Calculated properties

monoclinic InGa<sub>4</sub>AlP<sub>4</sub>Sb<sub>2</sub> [Cm]; HSE06 hybrid DFT (remark: doubtful: it includes the strain energy of another functional's geometry); mixing enthalpy with respect to Cm In<sub>5</sub>AlP<sub>4</sub>Sb<sub>2</sub> and Cm Ga<sub>5</sub>AlP<sub>4</sub>Sb<sub>2</sub> 8.957 meV atom⁻¹
Mg4PtSi2 [R-3m], (11-20) surface, 6.6 Å film; HSE06 hybrid DFT (remark: doubtful: it includes the strain energy of another functional's geometry); γ<sub>surf</sub> 0.95 J m-2
M-fergusonite lutetium niobate; r2SCAN meta-GGA; theoretical band gap 4.07 eV
trigonal CsKCd<sub>2</sub>Sb<sub>2</sub> [P-3m1], neutral V<sub>Sb</sub> center, supercell of 24 atoms; HSE06 hybrid DFT (remark: doubtful: the moment doesn't fit the electron count, so bands are partly filled on this k-mesh); theoretical HOMO-LUMO gap 0.000 eV; total magnetic moment per cell 0.500 μB; maximum spin magnetic moment on a single atom 0.029 μB
AgCo2NiF8 [Cmmm], (010) surface, 10.2 Å film; r2SCAN meta-GGA (remark: not the ground state); electron work function 6.55 eV
cubic Mg<sub>3</sub>ZnN [Pm-3m]; RPA@r2SCAN; E<sub>form</sub> -0.35 eV/atom
orthorhombic CaPt<sub>2</sub>GaSi [Cmme], Zn<sub>Pt</sub> center (5-fold site), 1 out of 12; r2SCAN+rVV10 (remark: doubtful: it includes the strain energy of another functional's geometry); substitutional energy 1.48 eV
cubic BaCaZnIn [F-43m], Hf<sub>Ca</sub> center, 1 out of 8; HSE06 hybrid DFT (remark: doubtful); substitutional energy 1.36 eV
monoclinic ScIn<sub>3</sub>Ga<sub>4</sub>O<sub>12</sub> [C2/m]; HISS+SOC (remark: doubtful: it includes the strain energy of another functional's geometry); mixing enthalpy with respect to P63/mmc InGaO<sub>3</sub> and P63/mmc ScGaO<sub>3</sub> 6.500 meV atom⁻¹
orthorhombic Ga<sub>4</sub>AlP<sub>3</sub>As<sub>2</sub> [F222]; DFT (PBEsol) (remark: doubtful: it relaxed to a cell whose proportions differ from the given one's by over 8%); hole effective mass m<sub>h</sub>* harmonically averaged over directions 0.188 m0
monoclinic Na<sub>5</sub>Cl<sub>4</sub>Br [C2/m]; MACE-MPA-0 (machine-learned potential) (remark: without LO-TO splitting); highest optical phonon frequency at Γ 195 cm⁻¹
monoclinic Y<sub>2</sub>C<sub>3</sub>N<sub>6</sub> [C2/m], Ru<sub>Y</sub> center, 1 out of 6; AM05 (remark: doubtful: it includes the strain energy of another functional's geometry); substitutional energy 8.28 eV
tetragonal ScHfSb [P4/nmm], W<sub>Sc</sub> center, 1 out of 8; r2SCAN+SOC (remark: doubtful: it includes the strain energy of another functional's geometry); substitutional energy 3.34 eV
tetragonal BaLa<sub>2</sub>PdO<sub>5</sub> [P4/mbm]; BLYP; theoretical largest E<sub>g</sub> near the Fermi energy 2.509 eV; theoretical HOMO-LUMO gap 2.509 eV
rhombohedral InGa<sub>4</sub>Al<sub>2</sub>As<sub>7</sub> [R3m], Sn<sub>Al</sub> center (site 2 of 2), 1 out of 8; HSE06 hybrid DFT; theoretical HOMO-LUMO gap 0.000 eV
CaMgSn2P4O16 [C2/m]; PBEsol+D3(BJ); theoretical band gap 3.24 eV
monoclinic CsRb<sub>2</sub>Au<sub>3</sub>As<sub>2</sub> [C2/m]; DFT (PBEsol); median optical transition energy 3.102 eV
orthorhombic WAlO<sub>4</sub> [Cmmm], Lu<sub>W</sub> center, 25% Lu doping; r2SCAN meta-GGA; DOS within ~0.4 eV of E<sub>F</sub> 0.124 states/eV per atom
monoclinic Ir<sub>3</sub>PtNi<sub>4</sub>Si<sub>8</sub> [Pm], neutral V<sub>Ni</sub> center (site 4 of 4), 32-atom host supercell, chemical potentials taken from the elemental phases; r2SCAN meta-GGA; E<sub>form</sub> 2.06 eV
trigonal TlCrVI<sub>6</sub> [P312]; DFT (PBEsol); incompressibility 18 GPa
monoclinic Co<sub>2</sub>AgCu<sub>2</sub>Al<sub>5</sub> [Cm]; DFT (PBEsol); cell volume per atom 13.6 Å³ per atom
AlGeTe<sub>3</sub>, neutral V<sub>Al</sub> center in a sheet, supercell of 40 atoms; mBEEF; theoretical HOMO-LUMO gap 0.000 eV
tetragonal Nb<sub>5</sub>VW<sub>4</sub>(101) [P4/mmm], 6.3-Å-thick slab; r2SCAN meta-GGA; DOS within ~0.2 eV of E<sub>F</sub> 1.088 states/eV per atom
stannite-type Cu<sub>2</sub>HgGeS<sub>4</sub>, vanadium dopant on a mercury site, 1 out of 5; SOGGA (remark: doubtful: it includes the strain energy of another functional's geometry); substitutional energy -0.11 eV